Computed values

Zr3FeN [Cmcm], (110) face, d_slab = 12.5 Å by r2SCAN+rVV10 → work function 3.1 eV
Ag2SnTe3 [Fdd2], (010) face, d_slab = 6.8 Å by PBEsol+D3(BJ) → work function 4.9 eV
PdAu4Ag4 [I4/mmm], (001) face, d_slab = 8.0 Å by DFT-r2SCAN → work function 4.6 eV
Ru3Rh3Co [R3m], (11-20) face, d_slab = 5.3 Å by SOGGA → work function 4.7 eV
V5Mo2 [C2/m], (100) face, d_slab = 4.5 Å by DFT-HSE06 → work function 3.6 eV
La2ScGe2 [P4/mbm], (100) surface, 7.5 Å film by DFT-r2SCAN → work function 2.5 eV
Pd6Sb2P [P-62m], (10-10) face, d_slab = 18.0 Å by DFT-PBEsol → work function 4.7 eV
Zr3RuFe2 [P4/mmm], (101) face, d_slab = 12.0 Å by DFT-HSE06 (remark: doubtful) → work function 3.7 eV
L12 MnNi3 [Pm-3m], (311) face, d_slab = 5.3 Å by vdW-DF → work function 4.0 eV
Fe2Pt [I4_1/amd], (001) face, d_slab = 22.6 Å by DFT-r2SCAN → work function 4.6 eV
CaCuO2 [Cmmm], (110) face, d_slab = 18.9 Å by optB86b-vdW → work function 5.8 eV
Sc2N [P63mc], (11-20) surface, 9.6 Å film by optB88-vdW → work function 2.4 eV
Ag9Cu [Pmmm], (110) face, d_slab = 4.6 Å by DFT-PBEsol (remark: doubtful) → work function 4.7 eV
W2Pt4Ni3 [C2/m], (001) face, d_slab = 15.1 Å by BLYP → work function 4.7 eV
Co3Ni [R-3m], (11-20) face, d_slab = 3.7 Å by vdW-DF-C09 → work function 4.3 eV
Ni3Ge [I4/mmm], (100) surface, 9.0 Å film by HISS → work function 4.8 eV